Formula	Case	Functional	Remark	Defect level (+2/0) above E_V of 4H-SiC [eV]
an O vacancy near the interface of SiO2 on 4H-SiC(1-100)	5.5 Å into the amorphous SiO2 from interface 1, at a site bonded to 2 Si	r²SCAN	one site in one model; the same calculation in HSE06 missed its lab check	0.09